{"compound": "otherwise H-passivated Si(001)-2×1 surface", "system": "reaction PH2C(CH3)3(g) → PHC(CH3)3* + H* (dissociative adsorption) at neighbouring atoms of two dimers in one row (bare Si and bare Si), 2.36 nm² supercell", "method": "ωB97M-V//r²SCAN+rVV10", "remark": "not checked against measurements", "adsorption energy before reaction (negative if bound) [eV]": -1.82, "reaction energy (from the separated reactants to the product) [eV]": -3.09}
{"compound": "a-SiO2 with 4.1 OH/nm²", "system": "reaction O-SiPh(OMe)2* + H2O → O-SiPh(OH)(OMe)* + MeOH (co-reactant's ligand exchange; following O-H* + SiPh(OMe)3 → O-SiPh(OMe)2* + MeOH; the grafted Si is bonded to one O of the surface), 1.45 nm² supercell", "method": "ωB97M-V//r²SCAN+rVV10", "remark": "not checked against measurements; one patch of a glass that a learned potential made", "adsorption energy before reaction (negative if bound) [eV]": -0.58, "reaction energy (from the separated reactants to the separated products) [eV]": 0.17, "reaction energy (from the separated reactants to the separated products, at the best site found) [eV]": 0.09, "reaction energy (from the separated reactants to the adsorbed products, before desorption) [eV]": -0.17, "desorption energy of the gaseous product [eV]": 0.34}